Task: estimate the harmonic transition-state theory on RPBE//rev-vdW-DF2 result for Si(CH3)2(OH)(a) → Si(CH3)(OH)(a) + CH3(a) on the molybdenum (110) surface.
Answer: log10 of the forward rate constant in s⁻¹ (200 °C) 5.4, log10 of the forward rate constant in s⁻¹ (300 °C) 6.7, log10 of the forward rate constant in s⁻¹ (400 °C) 7.6 and log10 of the backward rate constant in s⁻¹ (300 °C, per site at unit coverages) 4.7

Q: What does harmonic transition-state theory on rev-vdW-DF2 give for the reaction cyclo[C(C(CH)(CH3))CHCHC(CH2)CHCH]* + O* → cyclo[C(C(C)(CH3))CHCHC(CH2)CHCH]* + OH* on Ru(0001) (remark: this method missed its lab check on barriers)?
A: The log10 of the forward rate constant in s⁻¹ (200 °C, per site at unit coverages) is -0.9, the log10 of the forward rate constant in s⁻¹ (300 °C, per site at unit coverages) is 1.6, the log10 of the forward rate constant in s⁻¹ (400 °C, per site at unit coverages) is 3.4 and the log10 of the backward rate constant in s⁻¹ (300 °C, per site at unit coverages) is 4.8.